DFT results

TiNbMoSi6 (P2), neutral Nb-on-Ti antisite, 36-atom cell, from the pure elements | r2SCAN | energy of formation: 0.1 eV
ordered Ge$_{0.8125}$Si$_{0.1875}$ (No. 8), neutral V$_{Si}$ center (site 1 of 2), 32-atom supercell, Ge-rich conditions | PBE (remark: doubtful) | energy of formation: 2.2 eV